{"compound": "bare (111)B face of GaAs reconstructed with 2×2 periodicity", "system": "neutral N atom on As's site, 1.66 nm² simulation cell", "method": "ωB97M-V//r2SCAN+rVV10", "remark": "r2SCAN+rVV10 missed its lab check", "5th-layer-to-adatom segregation energy (negative if favourable) [eV]": 0.50, "energy change on moving the solute from the fifth atomic layer to a top-layer site that carries an adatom (negative if favourable) [eV]": 0.07, "E_seg (atomic layer 5 → threefold site in layer 1, negative = favorable) [eV]": -0.17, "seg. energy (5th → 3rd atomic plane, negative if the 3rd is preferred) [eV]": -0.49}